Simulation summary

Compound & Symmetry & Case & Functional & Remark & Result \\
\hline
interstitial Au atom in amorphous hydrogenated silicon nitride, a-SiN:H, containing 20 at.% H & - & charge 0 e, most stable site in each amorphous cell, cell-averaged & r2SCAN meta-GGA & this method missed its lab check; the glass is a bond-switching model; the guest binds to a flaw of the glass in some cells & minimum interatomic distance to Au 2.09 angstrom \\
diffusion of the Al self-interstitial along the coincidence interface of Al3Sc(111) with N-terminated wurtzite AlN(000-1) & - & commensurate 4:13 interface supercell, rotated 13.9°, AlN strained 3.2%/3.2% & GGA-PBEsol & the same calculation in r2SCAN missed its lab check; an idealized interface & [10$\bar{1}$] migration barrier 1.64 eV; [$\bar{1}$2$\bar{1}$] migration barrier 1.64 eV; lowest-direction migration energy relative to bulk 1.60 eV; migration barrier in the easiest direction minus the bulk's, plus the segregation energy -1.55 eV \\
4H-SiC & - & scandium atom occupying a silicon lattice site neighboring a vanadium atom occupying a silicon lattice site, 4H polytype, charge -1, spin 1/2, on the quasi-cubic site of Si and the quasi-cubic site of Si, about C1 symmetry, nucleus: Si with 4 C at 1.82 to 1.89 Å, 3.14 Å from the atom with the most spin & r2SCAN on HSE06 geometries & - & integrated spin magnetization in the atom's Voronoi volume 0.012 electrons \\
reactant complex of the gas-phase reaction CoCp(CO) + Si(OH)3(Si(OH)3) → Co(Si(OH)3)2Cp(CO) & - & triplet; second reactant: a molecular model of an oxygen vacancy, which is an Si-Si bond; surface modeled: silica & ωB97X-D3(BJ) & - & S$_{rel}$ (298 K, 1 bar, separated reactants as zero) -179.1 J/(mol K); Co–O distance for the extra bond between the two reactants 2.22 angstrom; MBO(Co–O) for the additional bond between reactants 1 and 2 0.23; net Hirshfeld charge on the first reactant moiety -0.10 e; fragment spin population of reactant 1 1.95 \\
rhombohedral perovskite LaAlO$_3$ & - & $\mathrm{Cl_{O}}$-$\mathrm{V_{O}}$ complex, ground-state configuration along the migration path & HSE06 hybrid DFT & rough, as the host's stress is far from linear; the pair may not be bound; a rival form or path lies close; not checked against measurements & P$_{min}$ (q = +3, E$_F$ at VBM), lowest principal value of the elastic dipole tensor P$_{ij}$ (P > 0 for expansion) 16.8 eV; intermediate principal component of the defect elastic dipole in charge state +3, Fermi energy at the valence-band maximum, positive for a defect that expands the host 18.5 eV; P$_{max}$(q = +3, E$_F$ = E$_{VBM}$), largest eigenvalue of the elastic dipole tensor (positive = expansion) 26.9 eV \\
atomic nitrogen adsorbed on the silicon-terminated (10$\bar{1}$2) surface of TaSi$_2$ & - & weakest-bound of 5 N_ads per cell (4.9 nm⁻²), lowest-energy site, the rest coadsorbed & rev-vdW-DF2 & - & maximum displacement of a substrate atom due to all N atoms in the supercell 1.02 angstrom; host-lattice strain energy per cell due to all N atoms 2.44 eV \\
Ti at the coincidence interface of Mo(110) with Ti(0001) & - & 1 solute per 1.05 nm², 15:14 surface unit cell match, twist angle 0.4°, Ti strain 1.4% and -0.6% & RPBE & the same calculation in r2SCAN missed its lab check; an idealized interface, with no sites tried inside the Ti; the partner has distorted; a lower, rearranged form isn't counted; the host has moments that may be an artifact & change in Griffith work of interfacial separation per solute atom (Rice-Wang, negative if embrittling), solute on the molybdenum fracture surface -0.24 eV \\
amorphous HfO$_2$ with a surface OH density of 6.7 nm⁻² & - & surface O atom (bonded to H and Hf, and to Al of the adsorbate; accepting an H bond from O; 2.0 Å below the adsorbate-free surface's top heavy atom) beside the adsorbed product of the step O-H* + AlMe2(OiPr) → O-AlMe(OiPr)* + CH4, adsorbate coverage of 0.84 per nm² & HSE06 ΔSCF on r2SCAN+rVV10 geometries & its lab check passed, but had no case like this; one small patch, and a learned potential made the glass; the product may have lower forms & O 1s core-level binding energy (CLBE, from the surface's pre-adsorption vacuum level, aligned to one measured peak) 536.67 eV; O 1s BE shift from the substrate signal 2.32 eV \\
amorphous 2:1:3 indium-gallium-zinc oxide & - & O atom (bonded to 2 In and 2 Zn at 1.94 to 2.47 Å), melt-quench model no. 6, without defects & r2SCAN meta-GGA & such values missed their lab check; a learned potential made the glass & oxygen-17 quadrupolar coupling C_Q -2.84 MHz; electric-field-gradient (EFG) asymmetry η 0.68 \\
reaction Zr(N(CH3)2)4* → Zr(CH3NCH2)(N(CH3)2)3* + H* on Al-terminated D023-ZrAl3(110) & - & - & optB88-vdW//rev-vdW-DF2 & the same calculation in rev-vdW-DF2 missed its lab check; the barrier may be too low, as DFT didn't follow the whole path & barrier height from the adsorbed reactant to the transition state 0.83 eV; TS energy vs. gas-phase reactant -1.84 eV \\
TiSi2 & P6222 & C40 structure, in shear on (11-21) along [-12-1-3], other stresses relaxed & r2SCAN meta-GGA & - & shear-induced dilatation at 21% shear strain 2.3 %; shear-induced dilatation at 24.5% shear strain 3.4 %; shear-induced dilatation at 26.2% shear strain 4.1 %; shear-induced dilatation at 28% shear strain 6.0 % \\
a-SiO$_2$ with 4.1 F atoms/nm² & - & etch step (*O)3SiF + HCl(g) → (*O)2SiClF + *OH (HCl breaking the Si-O back bond), at the Si atom initially bonded to one F (1.56 Å) and three O (1.61, 1.62, 1.64 Å), 1.64 Å bond cleaved, 1.45 nm² surface cell & r2SCAN+rVV10 & one patch of a glass that a learned potential made; one site of one small amorphous model; the surface is metastable, as it has a lower form; charges from the smooth valence density & total QTAIM charge of the gas-derived atoms at the transition state -0.03 e; overall Bader (AIM) charge on the atoms of gas-phase origin with the products adsorbed on the surface -0.07 e \\
Si$_2$N$_2$O & Cmc2$_1$, No. 36 & $\mathrm{Cu_{i}}$ defect, ground-state configuration along the migration path & GGA-PBEsol & not checked against measurements & relaxation volume ΔV$_{rel}$ of the 0 charge state 4.2 Å³ \\
indium gallium oxide (amorphous, 1 In per 5 Ga) & - & O atom (bonded to 3 Ga; 2.78 Å from the defect) at an O vacancy (charge +2; the missing O was bonded to 3 Ga; nearest metals Ga at 1.4 Å, Ga at 2.2 Å, Ga at 2.4 Å, Ga at 3.4 Å and Ga at 3.5 Å) & r2SCAN meta-GGA & not checked against measurements; a learned potential made the glass; the structure isn't a minimum in HSE06; includes a lasting rearrangement of the glass; without the cell's charged background, about 0.2 eV higher per unit of positive charge; with the core hole its sign may differ & initial-state oxygen 1s core-electron binding energy minus its mean value in the film without defects 0.60 eV; O 1s binding energy shift in the initial-state approximation, relative to the same atom without the defect -0.26 eV \\
chlorine substituting for oxygen in amorphous gallium zinc oxide with Ga:Zn = 2:1 & - & site: O, original bonds: O–Ga 1.84 Å, O–Ga 1.88 Å, O–Zn 1.96 Å & HISS & a learned potential made the glass; not checked against measurements; one site in one model & Fermi level, counted upwards from the conduction band minimum, at which the ion takes two electrons and parts into a neutral O vacancy and a distant ion (charge +1) -0.37 eV \\
one CH4 molecule on free-standing monolayer h-BN with a ten-atom hole (two fused rings) whose 8 rim atoms each carry one H & - & the relaxed defect's two sides differ, and one is called the upper & HSE06-D3(BJ) on r2SCAN+rVV10 geometries & r2SCAN+rVV10 missed its lab check on the few such cases measured & adsorption energy (in its physisorption well on the upper side on the way in, negative if bound) -0.111 eV \\
an extra K atom in amorphous Ru37Ta37N26 & - & relaxed from the largest voids, mean over sites & r2SCAN meta-GGA & not checked against measurements; a learned potential made the glass & solution energy referenced to bulk K 2.73 eV \\
NiSi$_2$ & - & (3 7 5)-oriented surface, CaF₂ structure, non-reconstructed, cut off-axis from (111), complete Si–Ni–Si sandwich atop each terrace, step-edge termination with the third lowest PBEsol energy midway between the Si-rich and Ni-rich limits, fewest neighbors on Ni (4), 1 fewer Si per edge repeat than bulk and terraces account for & GGA-PBEsol & not checked against measurements & surface formation energy (chemical potentials midway between the pure elements' limits) 1.5 J/m2 \\
indium zinc oxide (amorphous, 2 In per 1 Zn) & - & H atom (of a hydroxyl; nearest O at 0.981 and 2.53 Å; its O has Zn at 2.08 Å (which has 5 O), In at 2.17 Å (6 O), In at 2.32 Å (6 O)) at interstitial H (charge -1; as a hydroxyl; nearest metals In at 2.2 Å, In at 2.5 Å, Zn at 2.5 Å, In at 2.9 Å and Zn at 3.2 Å) & LAK on r2SCAN geometries & such values missed their lab check, which had only other elements; a learned potential made the glass; it may ionize in a larger cell; metals trap two of the electrons, and in HSE06 such forms are almost never as stable as charge +1 & NQCC C_Q for ²H 0.261 MHz; electric-field-gradient (EFG) asymmetry η 0.07 \\
bixbyite Y$_2$O$_3$ & - & $\mathrm{Al_{Y}}$-$\mathrm{N_{O}}$ complex, charge +2, spin 1/2, on the Y site with 6 O at a mean 2.28 Å, about C1 symmetry, nucleus: O with 1 N at 1.39 Å and 3 Y at 2.27 to 2.54 Å, 1.39 Å from the atom with the most spin & r2SCAN on HSE06 geometries & - & C$_Q$(¹⁷O) -11.4 MHz; integrated spin magnetization in the atom's Voronoi volume 0.177 electrons \\
ZrSiO$_4$ & I4$_1$/amd, No. 141 & $\mathrm{Al_{Si}}$ defect, charge 0, spin 1/2, about Cs symmetry, nucleus: Zr with 8 O at 2.07 to 2.30 Å, 2.22 Å from the atom with the most spin & PBEsol on HSE06 geometries & a lower, rearranged state exists; the sign means little, as η is near 1 & ⁹¹Zr quadrupole coupling constant C$_Q$ -19.1 MHz \\
amorphous In-Ga-Zn oxide (In:Ga:Zn = 4:1:1) & - & O atom (bonded to 1 In and 3 Zn; 3.92 Å from the defect) at interstitial H (charge +1; as a hydroxyl; nearest metals In at 2.7 Å, Zn at 2.7 Å, Zn at 2.8 Å, In at 2.8 Å and In at 2.9 Å) & r2SCAN meta-GGA & such values missed their lab check; a learned potential made the glass & oxygen-17 quadrupolar coupling C_Q 3.52 MHz; electric-field-gradient (EFG) asymmetry η 0.72 \\
adsorbate-free Al (111) facet & - & C atom (in C6MoO5; bonded to Mo, and to 3 Al of the surface) of reacted Mo(CO)6 (split into C6MoO5 (on Al) and O (on Al)), adsorbate coverage of 0.91 per nm² & r2SCAN+rVV10 & other products may be lower & C-Mo bond distance 2.34 angstrom; minimum C–Al bond distance to the substrate 1.92 angstrom; d$_{max}$(C–Al) to the surface 1.94 angstrom; vertical offset Δz from the highest non-H atom of the pre-adsorption surface 1.1 angstrom \\
Ir(Me-amd)(CO)2 adsorbed on Ir(111) precovered with 5.6 NH per nm² & - & 1.61 nm² cell, Me-amd: N,N'-dimethylacetamidinate & optB88-vdW//rev-vdW-DF2 & the same calculation in rev-vdW-DF2 missed its lab check on clean surfaces; the layer has a lower arrangement that the search missed; the search may have missed a lower arrangement of the layer & E$_{ad}$ (negative = bound) -2.44 eV \\